First-principles data

formula; system; functional; remark; result
Ni(iPr-amd)2 adsorbed on Ni/Si-terminated NiSi(111) precovered with 7.8 Ni per nm²; 1.54 nm² cell, iPr-amd: N,N'-diisopropylacetamidinate; r²SCAN+rVV10//rev-vdW-DF2; "the same calculation in rev-vdW-DF2 missed its lab check on clean surfaces; the surface itself rearranges; close to its periodic image, so may depend on the cell's size"; energy of adsorption (negative = exothermic) -4.55 eV
α-cristobalite SiO₂(101) with single silanols (one OH per surface Si) at 4.9 per nm²; "reaction O-Mn(C5H5)* + HCOOH → O-Mn(O2CH)* + CpH (co-reactant's ligand exchange; following O-H* + MnCp2 → O-Mn(C5H5)* + CpH; the grafted Mn is bonded to one O and one OH of the surface), 1.63 nm² supercell"; transition-state theory on RPBE//r²SCAN+rVV10; "r2SCAN+rVV10 missed its lab check on barriers; the reference surface isn't in its lowest form; the reference surface relaxed to a lower form; the surface rearranged as it relaxed"; "log10(rate/s⁻¹) per free site from the gas at 1 Torr, 300 °C 1.7; log10(rate/s⁻¹) per free site from the gas at 1 Torr, 400 °C 1.6; log10 of the rate coefficient in s⁻¹ for crossing the barrier out of the adsorbed state at 100 °C 11.9"